Relaxed structures from a DFT study of the aqueous cleavage of the Ti-O bond of Ti(OSiH3)2(OH)-OSiH3 (a cluster model of a silicate of Ti) by H2O2 (keeping its O-O bond); 3 further explicit waters

They can include metastable forms and fragments. Learned potentials proposed many of the starting structures.

The reactants' complex (18 H, 9 O, 3 Si and 1 Ti atoms, singlet), relaxed in B3LYP-D4 in a continuum of water:
31
pbc="F F F"
O 0.325 -1.685 -0.236
Ti 0.648 -0.094 -1.02
O -0.397 0.062 -2.483
Si -1.751 0.3 -3.389
O 2.401 0.063 -1.426
Si 4.032 -0.148 -1.343
O 0.25 1.208 0.206
Si 0.939 2.22 1.324
O -2.886 0.181 1.134
O -2.569 1.206 0.174
O 0.867 -1.804 2.34
O -1.141 -0.22 3.248
O -2.429 -2.086 -0.168
H 0.563 -1.788 0.741
H -2.795 -0.678 -2.994
H -1.41 0.106 -4.82
H -2.258 1.678 -3.183
H 4.628 0.149 -2.669
H 4.597 0.775 -0.328
H 4.339 -1.549 -0.964
H 1.688 3.291 0.624
H 1.865 1.454 2.192
H -0.143 2.816 2.142
H -1.45 -2.029 -0.27
H -1.586 1.256 0.217
H 1.717 -1.365 2.496
H 0.185 -1.187 2.712
H -1.734 0.025 2.5
H -0.942 0.611 3.705
H -2.773 -0.669 0.611
H -2.78 -2.097 -1.072

The products' complex (18 H, 9 O, 3 Si and 1 Ti atoms, singlet), relaxed in B3LYP-D4 in a continuum of water:
31
pbc="F F F"
O 0.939 1.452 0.186
Ti 1.199 0.191 -1.394
O -0.485 -0.563 -1.482
Si -1.382 -1.951 -1.401
O 2.394 -0.911 -0.591
Si 3.715 -1.485 0.207
O -0.279 0.11 2.11
Si 0.22 -1.398 2.586
O 1.606 1.745 -2.367
O 1.758 0.502 -3.128
O -0.572 3.545 -0.298
O -2.31 1.593 -1.111
O -2.773 0.664 1.445
H 0.435 2.307 0.015
H -2.186 -2.076 -2.642
H -2.294 -1.882 -0.234
H -0.49 -3.128 -1.268
H 4.12 -0.528 1.266
H 4.836 -1.663 -0.75
H 3.381 -2.792 0.823
H -0.528 -1.842 3.788
H 0.028 -2.395 1.505
H 1.662 -1.275 2.896
H -1.246 0.273 1.885
H -3.319 -0.135 1.383
H -1.291 2.994 -0.689
H -1.691 0.896 -1.414
H -3 1.653 -1.789
H 0.506 1.001 0.969
H -0.246 4.098 -1.025
H -2.708 0.999 0.518

An intermediate (18 H, 9 O, 3 Si and 1 Ti atoms, singlet), relaxed in B3LYP-D4 in a continuum of water:
31
pbc="F F F"
O 2.042 -1.68 -0.585
Ti -0.039 -1.1 -0.831
O -0.113 -1.504 0.969
Si -0.589 -1.34 2.522
O -1.664 0.251 -0.422
Si -3.312 -0.019 -0.517
O 0.673 0.364 -1.779
Si 0.111 1.438 -2.89
O -1.356 -1.962 -1.824
O -0.075 -2.638 -1.879
O -0.729 2.181 0.981
O 1.874 1.748 0.396
O 3.087 -0.476 1.615
H 2.612 -1.447 -1.335
H 0.523 -0.784 3.339
H -0.965 -2.667 3.075
H -1.758 -0.429 2.633
H -3.69 -0.166 -1.938
H -3.982 1.158 0.081
H -3.665 -1.245 0.233
H -0.246 2.722 -2.233
H -1.085 0.909 -3.592
H 1.175 1.702 -3.893
H 1.614 1.289 -0.43
H 4.051 -0.484 1.728
H -0.924 2.096 1.927
H 2.318 1.047 0.919
H 0.254 2.057 0.892
H 2.465 -1.276 0.217
H -1.335 1.032 0.156
H 2.726 -0.775 2.466

An intermediate (18 H, 9 O, 3 Si and 1 Ti atoms, singlet), relaxed in B3LYP-D4 in a continuum of water:
31
pbc="F F F"
O -2.422 0.818 -0.746
Ti -0.423 0.016 -0.871
O -0.922 -1.159 0.462
Si -0.926 -1.622 2.029
O 0.078 1.8 -0.776
Si -0.261 3.391 -0.943
O 1.56 -0.214 -0.068
Si 2.624 1.03 0.282
O -1.084 -0.546 -2.525
O 0.308 -0.903 -2.341
O 2.342 -2.661 0.191
O -2.934 1.874 1.647
O 0.614 -3.562 -1.688
H -3.117 0.169 -0.938
H -1.292 -3.058 2.123
H -1.919 -0.827 2.801
H 0.411 -1.425 2.648
H -1.107 3.867 0.183
H -0.976 3.652 -2.219
H 1.008 4.164 -0.939
H 2.06 1.927 1.312
H 2.974 1.786 -0.939
H 3.842 0.374 0.818
H 1.874 -1.172 0.073
H 1.013 -4.035 -2.434
H 2.147 -3.047 1.059
H -2.373 2.66 1.755
H -2.658 1.275 2.359
H -2.638 1.195 0.156
H 1.743 -3.124 -0.452
H 0.454 -2.644 -2.016

An intermediate (18 H, 9 O, 3 Si and 1 Ti atoms, singlet), relaxed in B3LYP-D4 in a continuum of water:
31
pbc="F F F"
O 1.182 1.404 -2.224
Ti 0.662 -0.377 1.036
O 1.234 -1.947 1.762
Si 1.939 -3.084 2.715
O -0.183 0.527 2.423
Si -0.611 1.935 3.148
O -0.784 -0.616 -0.127
Si -2.307 -0.124 -0.523
O 1.95 0.97 0.81
O 2.018 0.021 -0.311
O 0.12 -2.328 -2.176
O -0.448 3.119 -1.119
O 0.046 -0.212 -3.86
H 1.542 0.798 -1.441
H 3.373 -3.229 2.356
H 1.254 -4.387 2.519
H 1.833 -2.688 4.143
H 0.395 2.325 4.17
H -1.93 1.774 3.811
H -0.713 3.027 2.142
H -3.231 -1.286 -0.478
H -2.319 0.442 -1.895
H -2.775 0.911 0.434
H 0.512 2.045 -1.817
H -0.882 0.03 -4.007
H -0.195 -1.841 -1.383
H -0.513 2.998 -0.157
H -1.365 3.102 -1.437
H 0.693 0.792 -2.891
H -0.513 -3.052 -2.298
H 0.016 -1.051 -3.327

An intermediate (18 H, 9 O, 3 Si and 1 Ti atoms, singlet), relaxed in B3LYP-D4 in a continuum of water:
31
pbc="F F F"
O -2.315 -1.209 1.743
Ti 0.649 0.862 -0.364
O 1.81 1.774 -1.416
Si 2.682 2.308 -2.705
O 0.248 -0.735 -1.307
Si -0.316 -1.307 -2.743
O 1.563 0.19 1.091
Si 2.062 -0.324 2.559
O -1.102 1.582 -0.614
O -0.434 2.12 0.58
O -0.405 -2.569 0.686
O -3.267 0.02 -0.273
O -1.523 0.985 2.78
H -1.111 1.441 1.997
H 3.327 1.159 -3.389
H 1.791 3.01 -3.662
H 3.729 3.248 -2.231
H 0.05 -2.739 -2.876
H -1.797 -1.185 -2.811
H 0.276 -0.545 -3.874
H 3.513 -0.056 2.727
H 1.321 0.371 3.646
H 1.826 -1.787 2.69
H -1.526 -1.761 1.391
H -1.941 -0.386 2.24
H -0.059 -1.952 -0.002
H -2.487 0.626 -0.407
H -3.318 -0.512 -1.083
H -2.766 -0.8 0.908
H 0.347 -2.766 1.267
H -0.825 0.937 3.451

An intermediate (18 H, 9 O, 3 Si and 1 Ti atoms, singlet), relaxed in B3LYP-D4 in a continuum of water:
31
pbc="F F F"
O -1.278 -2.185 1.106
Ti 0.505 -1.117 0.425
O -0.046 -1.335 -1.362
Si -1.098 -1.711 -2.54
O 0.642 -0.392 2.173
Si 0.137 -0.227 3.706
O 1.585 0.656 -0.145
Si 2.224 1.757 0.943
O 2.215 -1.883 0.296
O 1.219 -2.828 0.741
O -1.232 0.391 0.362
O 1.106 1.578 -2.516
O -1.567 1.882 -1.939
H -1.4 -3.093 0.784
H -0.683 -1.089 -3.826
H -1.164 -3.185 -2.742
H -2.472 -1.233 -2.222
H 1.133 0.549 4.495
H -1.163 0.499 3.771
H -0.045 -1.549 4.366
H 1.163 2.441 1.715
H 3.168 1.065 1.842
H 2.95 2.763 0.13
H 1.251 0.924 -3.216
H 0.128 1.694 -2.462
H -1.359 0.91 -0.468
H 1.425 0.975 -1.097
H -2.269 1.588 -2.542
H -2.088 -1.699 0.88
H -1.202 1.046 1.075
H -1.782 2.807 -1.736

An intermediate (18 H, 9 O, 3 Si and 1 Ti atoms, singlet), relaxed in B3LYP-D4 in a continuum of water:
31
pbc="F F F"
O 0.604 -0.99 -0.79
Ti -0.332 0.623 0.576
O 1.505 0.639 1.208
Si 2.34 -0.185 2.346
O -1.846 0.21 -0.459
Si -2.893 -0.813 -1.169
O 0.317 1.754 -1.149
Si -0.578 2.074 -2.524
O -1.149 1.322 2.115
O -0.811 2.339 1.153
O -0.381 -3.367 0.223
O -0.62 -1.163 1.753
O 2.707 2.433 -0.421
H 0.355 -1.917 -0.583
H 2.498 -1.62 1.984
H 1.687 -0.11 3.679
H 3.701 0.405 2.467
H -3.877 -0.051 -1.983
H -3.639 -1.597 -0.147
H -2.197 -1.775 -2.066
H 0.252 2.964 -3.371
H -0.865 0.818 -3.249
H -1.838 2.754 -2.158
H -1.155 -3.801 -0.172
H 2.457 1.824 0.319
H 0.19 -4.085 0.539
H -0.626 -2.04 1.293
H -1.385 -1.148 2.349
H 1.237 2.147 -1.02
H 1.571 -0.959 -0.72
H 2.77 3.314 -0.021

An intermediate (18 H, 9 O, 3 Si and 1 Ti atoms, singlet), relaxed in B3LYP-D4 in a continuum of water:
31
pbc="F F F"
O -1.758 -1.063 -0.776
Ti -0.624 0.069 0.671
O 1.13 1.084 1.434
Si 1.535 2.688 1.193
O -0.93 1.654 -0.292
Si -1.177 2.505 -1.657
O 0.177 -1.613 1.221
Si -0.125 -3.19 0.916
O -1.289 0.59 2.343
O -2.269 -0.115 1.557
O 0.934 -0.229 -1.007
O 2.305 -0.844 2.707
O -0.575 -0.973 -3.197
H -1.462 -1.059 -1.72
H 0.44 3.558 1.672
H 1.801 2.94 -0.239
H 2.764 2.937 1.983
H -2.465 2.116 -2.294
H -0.09 2.282 -2.647
H -1.229 3.958 -1.348
H -1.539 -3.551 1.199
H 0.174 -3.545 -0.498
H 0.746 -4.024 1.788
H 1.7 0.482 2.008
H 2.129 -0.869 3.66
H 0.572 -0.49 -1.883
H 1.557 -1.336 2.285
H -0.836 -0.32 -3.866
H -2.714 -0.903 -0.775
H 1.547 -0.938 -0.76
H -0.426 -1.801 -3.68

An intermediate (18 H, 9 O, 3 Si and 1 Ti atoms, singlet), relaxed in B3LYP-D4 in a continuum of water:
31
pbc="F F F"
O 1.205 1.383 -2.358
Ti 0.535 -0.083 1.167
O 1.244 -1.598 1.857
Si 1.86 -3.121 2.001
O -0.345 0.794 2.491
Si -1.079 2.062 3.252
O -0.78 -0.419 -0.069
Si -2.281 -0.032 -0.655
O 1.74 1.318 0.767
O 2.059 0.308 -0.241
O 0.308 -2.459 -1.76
O 0.046 3.231 -0.621
O -0.017 -0.594 -3.761
H 1.707 0.722 -1.141
H 3.072 -3.252 1.155
H 0.845 -4.112 1.568
H 2.216 -3.365 3.42
H -0.062 2.868 3.971
H -2.069 1.533 4.223
H -1.77 2.915 2.255
H -2.87 -1.242 -1.276
H -2.165 1.041 -1.67
H -3.141 0.433 0.461
H 0.586 2.045 -1.979
H -0.963 -0.496 -3.948
H -0.069 -1.883 -1.065
H 0.59 2.706 0
H -0.857 3.156 -0.279
H 0.668 0.731 -2.879
H -0.256 -3.247 -1.766
H 0.044 -1.34 -3.117

An intermediate (18 H, 9 O, 3 Si and 1 Ti atoms, singlet), relaxed in B3LYP-D4 in a continuum of water:
31
pbc="F F F"
O 0.318 -2.48 2.784
Ti 1.052 -0.256 -0.315
O 0.523 -0.542 -2.028
Si -0.328 -1.001 -3.352
O 2.346 1.021 -0.629
Si 2.773 2.598 -0.565
O -0.135 0.94 0.523
Si -0.431 1.492 2.042
O 2.007 -0.85 1.559
O 2.262 -1.581 0.326
O -0.451 -1.801 0.191
O -2.979 -1.034 -0.34
O -2.202 1.431 -1.257
H 1.453 -1.485 2.108
H -0.818 0.2 -4.073
H -1.486 -1.843 -2.963
H 0.556 -1.781 -4.255
H 1.686 3.416 0.032
H 3.052 3.101 -1.936
H 4 2.759 0.259
H 0.8 2.06 2.648
H -0.922 0.394 2.914
H -1.47 2.55 1.969
H -0.403 -2.134 1.111
H -2.714 2.18 -0.919
H -1.397 -1.538 0.024
H -3.332 -1.569 -1.067
H -2.823 -0.138 -0.73
H -1.416 1.371 -0.667
H 0.602 -3.372 3.043
H -0.124 -2.107 3.564

An intermediate (18 H, 9 O, 3 Si and 1 Ti atoms, singlet), relaxed in B3LYP-D4 in a continuum of water:
31
pbc="F F F"
O -0.477 -1.726 1.886
Ti -0.095 -0.284 0.89
O -1.527 0.439 -0.041
Si -3.143 0.375 -0.359
O 1.633 -0.238 0.191
Si 2.98 0.714 0.164
O 0.094 1.03 2.141
Si -0.101 2.593 2.612
O -0.236 -1.752 -0.971
O 0.992 -2.478 -1.142
O -0.26 2.156 -1.942
O -0.214 -0.315 -3.131
O 0.203 -4.162 0.96
H -0.259 -2.662 1.614
H -3.557 -1.02 -0.652
H -3.912 0.875 0.808
H -3.428 1.23 -1.537
H 2.687 1.983 -0.551
H 4.06 -0.012 -0.548
H 3.422 1.028 1.546
H -1.281 3.183 1.93
H -0.306 2.641 4.081
H 1.108 3.379 2.261
H -0.288 -1.198 -1.825
H 1.632 -1.835 -0.747
H 0.617 2.432 -1.634
H -0.684 1.748 -1.16
H -0.205 0.62 -2.804
H -1.011 -0.391 -3.676
H 0.638 -3.771 0.171
H 0.918 -4.581 1.463

The products' complex (18 H, 9 O, 3 Si and 1 Ti atoms, singlet), relaxed in B3LYP-D4 in a continuum of water:
31
pbc="F F F"
O -1.877 -0.965 -1.221
Ti 0.052 -1.416 -0.268
O 0.595 -2.01 -1.965
Si 0.124 -2.254 -3.507
O -0.548 -0.251 1.205
Si -1.611 -0.562 2.413
O 0.31 2.169 0.999
Si -0.571 3.495 1.46
O 0.395 -2.948 0.757
O -0.965 -2.887 0.286
O 0.357 0.581 -1.259
O 2.083 -1.048 0.255
O 2.923 1.398 0.816
H -2.682 -1.203 -0.734
H 1.253 -2.824 -4.29
H -1.016 -3.207 -3.579
H -0.292 -0.982 -4.156
H -1.769 0.676 3.224
H -1.133 -1.65 3.305
H -2.947 -0.94 1.88
H 0.051 4.667 0.802
H -1.984 3.353 1.026
H -0.536 3.67 2.933
H 0.415 1.356 -0.66
H -0.042 1.237 1.191
H 1.138 0.618 -1.832
H 2.405 -0.114 0.439
H 2.433 -1.603 0.969
H 3.357 1.824 0.061
H -1.97 -0.028 -1.456
H 2.052 1.85 0.905

The products' complex (18 H, 9 O, 3 Si and 1 Ti atoms, singlet), relaxed in B3LYP-D4 in a continuum of water:
31
pbc="F F F"
O -0.966 1.388 1.331
Ti -0.514 -0.713 1.659
O 1.293 -0.193 1.525
Si 2.555 0.265 2.471
O -1.756 -0.96 0.321
Si -2.601 -0.73 -1.056
O -0.299 1.906 -1.18
Si -0.988 2.726 -2.444
O -0.821 -1.671 3.226
O -1.201 -0.276 3.332
O 0.893 -2.579 -1.542
O 0.176 -2.666 1.02
O 1.609 0.058 -1.207
H -0.501 2 1.922
H 2.202 1.468 3.269
H 3.714 0.586 1.601
H 2.936 -0.828 3.402
H -1.733 -0.919 -2.246
H -3.184 0.636 -1.104
H -3.713 -1.715 -1.12
H -2.092 3.522 -1.864
H 0.002 3.626 -3.087
H -1.516 1.79 -3.467
H 0.128 -2.651 -2.133
H 0.442 1.252 -1.317
H 1.159 -1.629 -1.578
H 0.438 -2.684 0.052
H 0.944 -2.997 1.513
H 1.634 -0.02 -0.222
H -0.74 1.672 0.401
H 2.498 0.335 -1.477

The reactants' complex (18 H, 9 O, 3 Si and 1 Ti atoms, singlet), relaxed in B3LYP-D4 in a continuum of water:
31
pbc="F F F"
O 0.537 -3.055 2.234
Ti 0.301 -0.076 -0.504
O 1.203 1.356 -1.211
Si 1.141 2.904 -1.744
O 0.116 0.624 1.241
Si -1.025 1.651 1.842
O -1.412 0.41 -1.045
Si -2.964 0.26 -1.524
O 1.813 -0.682 2.853
O 3.007 -0.551 2.05
O -0.717 -1.921 0.166
O 1.824 -1.177 -0.24
O 0.292 -1.111 -2.479
H 1.172 -3.735 1.962
H 1.51 3.834 -0.645
H 2.098 3.081 -2.866
H -0.228 3.236 -2.218
H -0.649 1.996 3.236
H -2.364 1.01 1.849
H -1.09 2.895 1.036
H -3.035 -0.035 -2.98
H -3.701 1.522 -1.256
H -3.63 -0.847 -0.786
H 1.157 -0.112 2.362
H 1.167 -1.352 -2.823
H -0.269 -2.394 0.925
H 2.677 -0.832 1.145
H -0.158 -0.642 -3.2
H 1.792 -2.142 -0.315
H 1.086 -2.284 2.514
H -1.648 -1.829 0.419

A reactant or product on its own (8 H, 5 O, 2 Si and 1 Ti atoms, singlet), relaxed in B3LYP-D4 in a continuum of water:
16
pbc="F F F"
O -1.934 0.93 0.119
O -2.46 -0.418 -0.077
Ti -0.631 -0.877 -0.022
O -0.752 -2.681 -0.191
O 0.306 -0.244 -1.428
Si 1.092 0.732 -2.495
O 0.146 -0.571 1.582
Si 0.687 0.276 2.887
H -2.07 1.362 -0.749
H -0.922 -3.161 -1.019
H 0.359 2.015 -2.632
H 2.467 0.999 -2.005
H 1.159 0.056 -3.814
H 0.316 1.706 2.752
H 0.073 -0.279 4.118
H 2.163 0.154 2.973
